Computed values

Ag2Li2OI2 in I4/mmm
functional: SevenNet-0 (machine-learned potential)
minimum optical phonon frequency ω$_{min}$ at the Γ point (imaginary modes negative): -42.88 cm⁻¹